Relaxed structures from a DFT study of Ga on Al's site near the interface of amorphous Al2O3 on amorphous InGaZn4O7

They can include metastable forms and reference structures, such as a clean host or a free molecule. Learned potentials proposed many of the starting structures, and made any amorphous part.

A periodic cell (Al51Ga12In11O155Zn44, charge -1, net moment 1 μB), relaxed in r2SCAN:
273
Lattice="11 0 0 0 11 0 0 0 25.5228" pbc="T T T"
Al 3.618 1.337 0.074
Zn 3.581 4.433 0.062
O 5.536 3.934 0.177
O 8.552 7.748 0.163
Zn 0.523 1.281 0.261
Al 10.65 4.576 0.361
Zn 2.218 6.982 0.398
Zn 5.073 8.63 0.383
Ga 6.636 0.493 0.519
Zn 10.498 7.896 0.454
O 7.004 9.726 0.582
In 7.524 5.795 0.678
O 3.192 8.852 0.79
Zn 8.609 2.282 1.447
O 5.986 7.2 1.422
O 2.981 5.616 1.452
O 3.972 1.841 1.724
O 10.4 1.525 1.864
O 6.866 1.351 2.125
O 7.746 3.958 2.069
O 10.838 4.467 2.145
O 0.861 7.598 2.079
In 7.738 8.438 2.131
In 5.691 3.186 2.301
Zn 4.457 6.513 2.409
O 8.645 6.566 2.536
Zn 1.344 5.684 2.601
Zn 2.358 8.891 2.651
Zn 10.728 10.875 2.847
O 9.538 9.338 2.979
O 1.679 10.675 3.025
Ga 3.052 0.944 3.082
Zn 0.324 2.767 3.181
O 4.865 4.869 3.343
Zn 10.504 7.678 3.548
In 8.932 4.806 3.642
O 3.793 7.909 3.633
O 6.955 9.571 3.671
O 2.157 2.43 3.805
O 4.417 10.962 3.824
Zn 6.33 0.605 3.855
O 5.478 2.487 4.414
O 1.938 5.465 4.463
Zn 5.244 8.978 4.458
Ga 8.653 10.002 4.631
O 10.186 3.349 4.716
In 3.412 3.844 4.708
O 10.293 0.146 4.821
Zn 5.739 5.765 4.846
O 0.947 8.384 4.845
O 9.944 6.323 5.025
Zn 2.614 7.285 5.095
O 7.563 5.018 5.283
Zn 1.035 10.328 5.28
O 7.676 0.435 5.365
O 6.367 7.4 5.578
Zn 4.35 0.602 5.682
In 0.362 4.819 5.772
Zn 9.453 1.596 5.904
Ga 8.143 6.862 5.922
O 8.927 8.656 5.864
O 4.666 4.671 6.113
O 2.496 0.289 6.161
In 6.473 3.256 6.187
O 5.039 9.781 6.233
In 10.786 7.968 6.609
O 1.877 3.597 6.662
O 3.299 7.722 6.839
Zn 6.657 10.801 6.922
Zn 1.551 1.672 7.011
O 5.444 1.474 7.071
O 8.226 2.48 7.146
Zn 5.393 8.15 7.246
O 0.599 6.187 7.442
O 0.84 9.545 7.415
Zn 2.938 9.632 7.352
O 10.742 1.499 7.591
O 8.734 6.855 7.748
Zn 4.699 5.124 7.993
O 6.267 4.04 8.231
Zn 2.376 6.809 8.233
O 6.774 9.607 8.431
Zn 9.727 2.887 8.527
Ga 2.003 3.85 8.525
Zn 4.258 1.202 8.579
O 5.61 6.763 8.553
Zn 0.087 10.851 8.618
Zn 7.011 2.334 8.775
Zn 7.319 5.627 8.846
O 2.596 2.139 8.914
Zn 10.262 5.731 8.932
O 3.885 10.316 8.933
In 8.377 8.499 9.135
O 3.14 5.134 9.155
O 0.423 4.018 9.42
O 8.815 4.478 9.353
O 9.549 10.141 9.68
O 5.709 1.399 9.944
O 2.382 7.735 9.867
O 8.585 2.046 10.066
Zn 5.716 10.232 10.068
O 10.446 7.153 10.251
O 1.185 10.978 10.252
O 7.543 7.091 10.435
Zn 5.542 7.293 10.403
In 2.863 9.622 10.678
Ga 8.584 0.373 10.803
In 2.157 1.712 10.981
Ga 8.442 3.686 11.093
Ga 1.089 7.27 11.053
Zn 3.48 5.123 11.212
O 4.779 8.854 11.257
O 7.197 10.368 11.342
Ga 5.432 2.482 11.387
O 6.623 3.91 11.353
Zn 0.422 4.411 11.368
Zn 10.806 9.99 11.388
O 3.734 3.203 11.575
Zn 8.995 6.955 11.73
O 3.483 0.323 11.825
O 9.619 4.946 11.844
O 4.948 6.148 11.951
O 1.2 8.818 12.045
O 1.711 5.781 12.055
O 9.79 0.421 12.182
O 0.734 2.673 12.166
O 9.403 8.647 12.659
Zn 6.485 5.316 12.759
O 8.463 2.646 12.881
Zn 4.737 7.851 12.977
Zn 7.748 9.586 13.011
O 5.644 1.625 13.13
Ga 10.189 1.983 13.118
Al 4.124 0.545 13.421
O 8.006 6.234 13.614
Zn 0.022 8.595 13.682
Zn 9.672 5.288 13.788
O 3.013 7.538 13.877
Zn 4.298 3.284 13.993
Al 2.004 6.08 14.01
Ga 7.113 2.432 14.102
Zn 1.571 2.695 14.14
O 6.34 8.325 14.104
O 2.717 4.438 14.227
O 0.223 6.68 14.229
O 3.197 1.674 14.301
O 6.181 4.079 14.32
O 4.229 9.992 14.334
O 0.198 1.257 14.42
O 10.534 3.741 14.392
O 7.214 10.637 14.6
O 1.242 9.633 14.835
Al 2.862 8.927 14.935
Al 7.572 7.316 14.964
Al 5.791 9.763 15.245
Al 0.369 0.005 15.553
O 7.796 1.896 15.757
O 9.037 7.828 15.845
Al 8.13 0.188 15.967
Al 5.888 4.776 16.038
O 4.345 5.7 15.998
O 1.826 6.017 15.991
O 9.714 10.426 15.953
O 4.584 3.255 16.136
Al 10.754 3.779 16.109
Al 2.967 4.432 16.133
Al 0.189 6.714 16.052
O 6.823 6.375 16.231
O 1.489 3.26 16.256
O 5.321 0.167 16.547
O 10.1 5.425 16.59
O 3.185 8.421 16.584
O 6.359 8.906 16.697
O 7.387 4.157 16.97
Al 9.727 8.968 16.964
O 0.898 0.538 17.064
Al 4.827 1.793 17.083
O 0.329 8.197 17.063
O 9.843 2.867 17.24
Al 3.495 6.492 17.39
Al 1.61 2.003 17.526
Al 7.951 2.537 17.517
Al 8.525 5.389 17.521
O 7.73 0.024 17.716
Al 6.406 7.465 17.789
Al 1.921 8.655 17.821
O 3.28 1.539 17.929
O 3.062 4.724 17.925
Al 6.071 10.255 17.971
O 6.155 2.336 18.191
O 5.01 6.56 18.424
O 7.767 6.613 18.569
O 2.414 7.198 18.617
O 9.464 9.432 18.662
O 2.216 10.038 18.828
O 1.082 2.942 18.923
O 8.773 1.907 19.095
Al 10.184 3.085 19.094
O 9.153 4.585 19.079
O 5.966 8.827 19.072
Al 8.926 0.142 19.232
Al 3.325 0.346 19.241
O 5.084 0.139 19.325
Al 2.496 4.189 19.483
Al 5.73 3.095 19.707
O 6.441 4.691 20.042
O 3.934 3.107 20.091
O 1.115 5.304 20.058
Al 8.171 5.628 20.146
Al 5.179 5.933 20.066
O 0.717 8.409 20.12
Al 9.992 8.505 20.056
O 10.669 0.25 20.253
Al 2.01 6.965 20.325
Al 1.181 10.135 20.415
O 9.334 6.992 20.464
O 3.557 5.586 20.626
Al 5.024 8.646 20.564
O 7.743 10.801 20.551
O 2.449 0.412 20.782
Al 6.095 0.345 20.868
O 10.511 3.045 20.936
O 3.292 8.345 20.968
O 5.896 2.071 21.14
O 5.845 7.16 21.175
Al 0.549 4.38 21.422
Al 10.711 1.436 21.643
O 9.517 9.192 21.637
O 5.283 9.984 21.662
Al 4.246 2.636 21.838
O 2.183 3.776 21.996
O 8.35 5.553 22.018
O 1.814 6.65 22.134
Al 9.018 7.299 22.188
Al 8.392 10.478 22.227
O 0.971 10.014 22.346
O 9.21 1.131 22.508
Al 3.28 5.349 22.503
Al 2.349 0.295 22.572
Al 2.948 8.081 22.746
O 3.941 1.158 22.77
O 4.702 4.088 22.805
O 1.036 1.552 22.893
O 6.823 0.323 22.989
O 10.761 4.832 22.958
O 7.621 7.96 22.988
O 4.2 6.847 23.141
Al 5.964 7.23 23.074
Al 8.931 4.593 23.344
O 10.423 7.494 23.278
O 7.536 3.38 23.39
Al 10.614 9.306 23.377
Al 5.064 10.56 23.395
O 3.256 9.845 23.491
Al 7.886 1.661 23.555
Al 0.811 6.36 23.667
Ga 1.62 3.231 23.783
O 8.96 9.95 23.892
Al 6.027 4.227 23.996
O 2.297 5.13 24.089
O 5.748 8.869 24.099
O 6.529 5.89 24.182
O 1.927 7.867 24.234
Al 7.697 8.887 24.561
O 3.069 2.76 24.819
Al 2.111 9.571 25.02
O 5.041 0.408 25.085
O 9.05 4.743 25.123
O 0.286 9.543 25.09
O 0.325 3.112 25.152
O 8.003 1.474 25.279
O 0.329 6.132 25.427
O 2.165 0.33 25.483

A periodic cell (Al51Ga12In11O155Zn44), relaxed in r2SCAN:
273
Lattice="11 0 0 0 11 0 0 0 25.5228" pbc="T T T"
O 2.166 0.323 0.003
Al 3.615 1.337 0.085
Zn 3.583 4.433 0.055
Zn 0.517 1.277 0.244
O 5.54 3.939 0.188
O 8.548 7.748 0.168
Al 10.65 4.579 0.362
Zn 2.238 6.964 0.365
Zn 10.502 7.902 0.436
Zn 5.074 8.633 0.377
Ga 6.639 0.498 0.516
O 7 9.729 0.581
In 7.526 5.806 0.666
O 3.193 8.839 0.79
Zn 8.611 2.291 1.438
O 5.991 7.199 1.429
O 2.98 5.616 1.454
O 3.97 1.848 1.737
O 10.404 1.538 1.87
O 6.868 1.357 2.126
O 7.758 3.97 2.077
O 0.849 7.605 2.087
In 7.737 8.447 2.122
O 10.835 4.474 2.152
In 5.699 3.191 2.289
Zn 4.452 6.523 2.4
Zn 1.337 5.706 2.586
O 8.667 6.591 2.564
Zn 2.347 8.891 2.633
Zn 10.722 10.881 2.838
O 9.528 9.357 2.967
O 1.671 10.673 3.046
Ga 3.044 0.943 3.081
Zn 0.325 2.775 3.176
O 4.862 4.875 3.332
Zn 10.472 7.678 3.537
In 8.936 4.816 3.646
O 3.782 7.91 3.631
O 6.94 9.574 3.659
O 2.153 2.432 3.812
O 4.402 10.972 3.841
Zn 6.307 0.614 3.854
O 5.484 2.507 4.395
O 1.94 5.461 4.449
Zn 5.248 8.96 4.454
Ga 8.634 10.007 4.612
O 10.195 3.361 4.717
In 3.418 3.844 4.678
O 10.277 0.151 4.817
Zn 5.73 5.752 4.843
O 0.915 8.366 4.852
O 9.947 6.299 5.041
Zn 2.597 7.296 5.085
O 7.557 5.015 5.282
Zn 1.007 10.307 5.27
O 7.661 0.433 5.36
O 6.346 7.384 5.578
Zn 4.312 0.542 5.71
In 0.373 4.82 5.757
O 8.913 8.634 5.809
Zn 9.436 1.574 5.918
Ga 8.121 6.858 5.922
O 4.643 4.66 6.104
O 2.457 0.254 6.179
In 6.455 3.241 6.183
O 5.054 9.76 6.223
In 10.746 7.94 6.61
O 1.844 3.586 6.658
O 3.268 7.723 6.836
Zn 6.649 10.794 6.92
Zn 1.537 1.657 7.022
O 5.414 1.462 7.053
O 8.21 2.473 7.14
Zn 5.368 8.151 7.256
O 0.583 6.162 7.434
O 0.783 9.518 7.424
Zn 2.86 9.605 7.394
O 10.722 1.493 7.59
O 8.747 6.885 7.74
Zn 4.686 5.115 7.987
O 6.255 4.037 8.213
Zn 2.357 6.793 8.227
O 6.766 9.602 8.43
Zn 9.715 2.873 8.538
Ga 1.986 3.839 8.521
O 5.598 6.754 8.544
Zn 4.246 1.188 8.581
Zn 0.064 10.845 8.626
Zn 7 2.342 8.781
O 2.575 2.123 8.889
Zn 7.303 5.623 8.855
Zn 10.247 5.725 8.944
O 3.862 10.303 8.924
O 3.121 5.128 9.134
In 8.362 8.503 9.169
O 8.798 4.472 9.339
O 0.403 4.01 9.41
O 9.532 10.145 9.68
O 2.351 7.74 9.847
O 5.7 1.392 9.935
O 8.568 2.043 10.062
Zn 5.702 10.225 10.069
O 10.422 7.159 10.24
O 1.173 10.974 10.245
O 7.528 7.071 10.429
Zn 5.524 7.279 10.4
In 2.849 9.613 10.685
Ga 8.568 0.373 10.809
In 2.146 1.703 10.975
Ga 1.068 7.272 11.045
Ga 8.425 3.682 11.097
Zn 3.463 5.114 11.221
O 4.766 8.843 11.247
O 6.603 3.911 11.335
O 7.193 10.341 11.329
Ga 5.412 2.48 11.38
Zn 0.41 4.404 11.369
Zn 10.793 9.996 11.401
O 3.708 3.192 11.513
Zn 8.977 6.949 11.74
O 3.483 0.318 11.812
O 9.607 4.943 11.832
O 4.934 6.141 11.945
O 1.695 5.778 12.034
O 1.19 8.817 12.037
O 9.777 0.428 12.18
O 0.723 2.668 12.153
O 9.398 8.651 12.642
Zn 6.468 5.307 12.761
O 8.448 2.645 12.868
Zn 4.732 7.846 12.98
Zn 7.74 9.582 13.015
O 5.634 1.627 13.116
Ga 10.179 1.99 13.124
Al 4.119 0.536 13.411
O 7.997 6.233 13.601
Zn 0.009 8.59 13.682
Zn 9.661 5.28 13.785
O 3.002 7.533 13.864
Zn 4.302 3.271 14.037
Al 1.992 6.075 14.008
Ga 7.106 2.427 14.1
Zn 1.569 2.688 14.137
O 6.338 8.324 14.097
O 2.714 4.432 14.211
O 0.207 6.672 14.209
O 3.192 1.667 14.287
O 6.177 4.076 14.32
O 4.224 9.985 14.325
O 0.202 1.246 14.405
O 10.514 3.724 14.382
O 7.204 10.642 14.593
O 1.234 9.624 14.829
Al 2.854 8.919 14.931
Al 7.568 7.312 14.961
Al 5.784 9.762 15.244
Al 0.362 10.999 15.547
O 7.792 1.895 15.75
O 9.046 7.82 15.83
O 9.706 10.42 15.945
Al 8.124 0.187 15.963
Al 5.883 4.778 16.043
O 4.335 5.699 15.994
O 1.804 6.009 15.969
Al 0.167 6.714 16.038
O 4.578 3.252 16.139
Al 10.743 3.771 16.102
Al 2.948 4.441 16.129
O 1.48 3.257 16.246
O 6.816 6.374 16.224
O 5.315 0.163 16.543
O 10.088 5.416 16.575
O 3.181 8.412 16.578
O 6.368 8.906 16.692
O 7.38 4.154 16.973
Al 9.723 8.964 16.96
O 0.892 0.535 17.056
Al 4.823 1.789 17.087
O 0.323 8.191 17.058
O 9.836 2.861 17.238
Al 3.503 6.494 17.395
Al 1.603 2 17.52
Al 7.945 2.53 17.518
Al 8.525 5.378 17.524
O 7.726 0.031 17.713
Al 6.41 7.463 17.788
Al 1.915 8.65 17.817
O 3.273 1.539 17.927
O 3.051 4.729 17.918
Al 6.07 10.253 17.967
O 6.149 2.334 18.193
O 5.016 6.553 18.422
O 7.771 6.61 18.563
O 2.416 7.197 18.618
O 9.458 9.431 18.659
O 2.209 10.035 18.823
O 1.078 2.941 18.917
O 8.77 1.907 19.099
Al 10.182 3.082 19.094
O 9.156 4.583 19.082
O 5.962 8.825 19.068
Al 8.923 0.142 19.231
Al 3.318 0.342 19.234
O 5.077 0.136 19.317
Al 2.489 4.187 19.474
Al 5.727 3.099 19.708
O 6.441 4.693 20.048
O 3.93 3.113 20.091
O 1.117 5.301 20.061
Al 8.171 5.627 20.145
Al 5.18 5.935 20.07
O 0.713 8.404 20.12
Al 9.986 8.505 20.055
O 10.666 0.246 20.255
Al 2.008 6.963 20.325
Al 1.179 10.131 20.41
O 9.327 6.993 20.466
O 3.557 5.591 20.631
Al 5.021 8.651 20.564
O 7.739 10.802 20.552
O 2.445 0.412 20.778
Al 6.088 0.347 20.852
O 10.515 3.041 20.938
O 3.288 8.351 20.97
O 5.889 2.07 21.14
O 5.841 7.165 21.178
Al 0.55 4.376 21.424
Al 10.71 1.432 21.644
O 9.515 9.191 21.641
O 5.281 9.992 21.662
Al 4.24 2.639 21.838
O 2.184 3.775 22.008
O 8.35 5.552 22.023
O 1.811 6.65 22.137
Al 9.014 7.3 22.189
Al 8.387 10.48 22.226
O 0.973 10.009 22.344
O 9.209 1.13 22.51
Al 3.279 5.353 22.504
Al 2.348 0.293 22.565
Al 2.943 8.087 22.744
O 3.936 1.162 22.775
O 4.699 4.088 22.814
O 1.032 1.545 22.906
O 6.823 0.323 23.004
O 10.764 4.829 22.965
O 7.617 7.957 22.993
O 4.194 6.854 23.148
Al 5.959 7.234 23.073
Al 8.934 4.591 23.344
O 10.416 7.494 23.287
O 7.537 3.381 23.4
Al 10.611 9.309 23.369
Al 5.063 10.571 23.394
O 3.253 9.853 23.5
Al 7.888 1.661 23.556
Al 0.804 6.361 23.663
Ga 1.618 3.229 23.785
O 8.958 9.95 23.894
Al 6.028 4.228 23.996
O 2.299 5.136 24.099
O 5.746 8.874 24.099
O 6.521 5.893 24.191
O 1.917 7.875 24.232
Al 7.693 8.89 24.556
O 3.058 2.758 24.834
Al 2.111 9.573 25.022
O 5.04 0.414 25.095
O 9.049 4.745 25.128
O 0.284 9.556 25.09
O 0.32 3.112 25.159
O 8.011 1.477 25.283
O 0.331 6.135 25.433

A periodic cell (Al51Ga12In11O155Zn44, charge +2), relaxed in r2SCAN:
273
Lattice="11 0 0 0 11 0 0 0 25.5228" pbc="T T T"
Al 3.645 1.413 0.047
Zn 0.339 0.951 0.162
O 5.563 3.904 0.223
O 8.603 7.8 0.194
Al 10.616 4.321 0.367
Zn 3.638 4.352 0.353
Zn 5.089 8.684 0.411
Ga 6.646 0.513 0.53
Zn 2.265 7.143 0.479
O 6.977 9.735 0.589
In 7.6 5.849 0.712
Zn 10.393 8.479 0.801
O 3.204 8.932 0.802
O 6.003 7.228 1.438
Zn 8.624 2.22 1.511
O 2.994 5.701 1.47
O 3.977 1.92 1.714
O 10.409 1.499 1.871
O 0.853 7.581 1.977
O 7.821 3.948 2.078
O 10.867 4.417 2.124
In 7.715 8.452 2.148
O 6.879 1.342 2.158
In 5.77 3.2 2.326
Zn 4.49 6.554 2.441
Zn 1.322 5.692 2.596
O 8.616 6.576 2.61
O 9.686 9.275 2.564
Zn 2.346 8.915 2.703
Zn 10.739 10.866 2.864
Ga 3.059 0.961 3.043
O 1.686 10.704 2.962
Zn 0.349 2.714 3.168
O 4.884 4.882 3.321
Zn 10.416 7.678 3.596
O 3.796 7.94 3.642
In 8.957 4.778 3.676
O 7.004 9.648 3.657
O 4.407 -0.001 3.838
O 2.178 2.431 3.81
Zn 6.289 0.672 3.917
O 5.532 2.543 4.402
O 1.98 5.442 4.43
Zn 5.277 8.977 4.47
O 10.202 3.264 4.711
In 3.45 3.828 4.683
Ga 8.556 10.056 4.695
O 10.191 0.065 4.779
O 0.929 8.338 4.805
Zn 5.731 5.762 4.85
O 10.055 6.158 4.991
Zn 2.611 7.274 5.094
O 7.568 5.041 5.302
O 9.043 8.45 5.388
Zn 0.914 10.246 5.37
O 7.627 0.458 5.457
O 6.335 7.416 5.562
Zn 4.246 0.494 5.728
In 0.427 4.735 5.745
Zn 9.435 1.612 5.918
Ga 8.096 6.845 5.888
O 4.659 4.675 6.106
O 2.402 0.196 6.189
In 6.443 3.246 6.23
O 5.077 9.768 6.223
In 10.737 7.834 6.602
O 1.9 3.548 6.656
O 3.259 7.733 6.841
O 5.344 1.477 7.032
Zn 6.584 10.846 7.013
Zn 1.562 1.634 7.064
O 8.202 2.493 7.166
Zn 5.364 8.171 7.28
O 0.616 6.088 7.433
O 0.688 9.491 7.374
Zn 2.804 9.582 7.441
O 10.716 1.478 7.551
O 8.859 7.048 7.637
Zn 4.669 5.12 7.992
Zn 2.362 6.772 8.227
O 6.217 4.018 8.254
O 6.77 9.58 8.445
Zn 9.737 2.872 8.544
Ga 1.989 3.836 8.528
O 5.61 6.747 8.538
Zn 4.245 1.191 8.609
Zn 0.046 10.839 8.624
Zn 7.028 2.354 8.822
O 2.568 2.117 8.896
Zn 10.263 5.717 8.948
O 3.858 10.297 8.916
Zn 7.243 5.58 8.962
O 3.116 5.127 9.146
In 8.39 8.509 9.209
O 8.795 4.497 9.317
O 0.395 3.981 9.404
O 9.532 10.169 9.694
O 2.322 7.773 9.81
O 5.717 1.383 9.937
O 8.602 2.06 10.075
Zn 5.714 10.225 10.096
O 10.409 7.175 10.217
O 1.176 10.972 10.226
O 7.53 7.057 10.42
Zn 5.517 7.288 10.396
In 2.855 9.614 10.695
Ga 8.579 0.391 10.837
In 2.145 1.699 10.984
Ga 1.06 7.285 11.026
Ga 8.446 3.687 11.111
Zn 3.469 5.11 11.239
O 4.771 8.844 11.248
O 6.618 3.922 11.312
O 7.211 10.343 11.34
Ga 5.425 2.487 11.378
Zn 0.429 4.401 11.37
Zn 10.809 10.016 11.414
O 3.719 3.189 11.508
Zn 8.98 6.946 11.748
O 3.49 0.32 11.809
O 9.626 4.952 11.821
O 4.946 6.144 11.938
O 1.698 5.793 12.015
O 1.195 8.819 12.033
O 9.788 0.434 12.205
O 0.733 2.672 12.161
O 9.407 8.647 12.638
Zn 6.476 5.307 12.76
O 8.453 2.649 12.864
Zn 4.753 7.843 12.986
Zn 7.762 9.59 13.03
O 5.648 1.634 13.11
Ga 10.188 2.004 13.143
Al 4.135 0.541 13.408
O 8.01 6.234 13.594
Zn 0.017 8.581 13.681
Zn 9.676 5.285 13.781
O 3.014 7.538 13.851
Zn 4.316 3.276 14.027
Al 2.005 6.084 13.998
Ga 7.116 2.429 14.102
Zn 1.587 2.687 14.136
O 6.349 8.317 14.114
O 2.724 4.442 14.201
O 0.222 6.663 14.213
O 3.211 1.671 14.29
O 6.193 4.082 14.319
O 4.239 9.987 14.318
O 0.218 1.254 14.416
O 10.505 3.717 14.379
O 7.215 10.642 14.6
O 1.241 9.617 14.826
Al 2.867 8.925 14.914
Al 7.594 7.311 14.959
Al 5.793 9.761 15.245
Al 0.376 10.995 15.543
O 7.792 1.9 15.757
O 9.068 7.828 15.827
Al 8.136 0.194 15.966
Al 5.902 4.775 16.043
O 4.367 5.711 15.979
O 1.834 6.027 15.978
Al 0.181 6.71 16.041
O 9.719 10.431 15.959
O 4.587 3.258 16.131
Al 10.738 3.767 16.097
Al 2.969 4.45 16.11
O 1.485 3.27 16.238
O 6.885 6.363 16.25
O 5.317 0.162 16.546
O 10.09 5.416 16.572
O 3.204 8.417 16.564
O 6.381 8.912 16.703
O 7.377 4.145 16.996
Al 9.741 8.969 16.962
O 0.928 0.516 17.052
Al 4.826 1.792 17.075
O 0.336 8.189 17.064
O 9.845 2.851 17.242
Al 3.511 6.517 17.361
Al 1.608 1.999 17.494
Al 7.948 2.526 17.53
Al 8.503 5.406 17.503
O 7.732 0.047 17.722
Al 6.431 7.481 17.792
Al 1.933 8.657 17.788
O 3.28 1.564 17.94
O 3.083 4.736 17.901
Al 6.075 10.255 17.965
O 6.133 2.335 18.209
O 5.027 6.581 18.398
O 7.776 6.628 18.598
O 2.431 7.212 18.612
O 9.47 9.429 18.667
O 2.213 10.022 18.825
O 1.085 2.948 18.896
O 8.787 1.915 19.122
Al 10.187 3.102 19.085
O 9.168 4.6 19.076
O 5.973 8.836 19.095
Al 8.93 0.145 19.224
Al 3.319 0.337 19.216
O 5.075 0.136 19.306
Al 2.462 4.162 19.404
Al 5.696 3.121 19.703
O 6.432 4.701 20.042
Al 5.22 5.978 20.034
O 1.174 5.291 20.094
Al 8.188 5.635 20.144
Al 10 8.506 20.063
O 3.882 3.134 20.173
O 0.726 8.392 20.168
O 10.687 0.239 20.257
Al 2.035 6.986 20.316
Al 1.198 10.123 20.409
O 9.373 6.983 20.499
O 3.595 5.636 20.594
Al 5.019 8.676 20.587
O 7.747 10.818 20.555
O 2.485 0.38 20.781
Al 6.093 0.352 20.809
O 10.564 3.071 20.943
O 3.291 8.345 21.022
O 5.898 2.074 21.131
O 5.804 7.181 21.228
Al 0.545 4.431 21.468
Al 10.706 1.446 21.609
O 9.502 9.205 21.652
O 5.287 10.03 21.669
Al 4.318 2.617 21.876
O 8.252 5.605 22.025
O 1.841 6.632 22.185
Al 8.974 7.34 22.191
Al 8.375 10.509 22.232
O 2.145 3.966 22.276
Al 3.386 5.374 22.353
O 0.991 9.994 22.366
O 9.226 1.149 22.517
Al 2.377 0.27 22.553
O 3.931 1.182 22.829
O 1.066 1.531 22.825
O 4.715 4.11 22.827
Al 2.929 8.086 22.795
O 10.663 4.962 22.915
O 6.841 0.344 23.038
O 7.596 7.988 23.021
Al 5.948 7.235 23.116
O 4.149 6.792 23.235
Al 8.876 4.665 23.344
O 7.541 3.402 23.448
O 10.349 7.566 23.353
Al 10.593 9.37 23.366
Al 5.096 10.58 23.408
O 3.274 9.832 23.502
Al 7.918 1.678 23.589
Al 0.689 6.46 23.569
Ga 1.556 3.06 23.84
O 8.956 9.985 23.913
Al 6.028 4.245 24.046
O 5.715 8.872 24.109
O 6.542 5.905 24.245
O 1.821 7.909 24.284
O 1.781 5.145 24.498
Al 7.702 8.906 24.579
O 3.077 2.888 24.843
Al 2.155 9.658 25.015
O 5.058 0.451 25.098
O 0.182 2.869 25.093
O 9.111 4.828 25.129
O 0.292 9.804 25.106
O 8.041 1.474 25.315
O 0.665 5.718 25.33
O 2.216 0.411 25.42
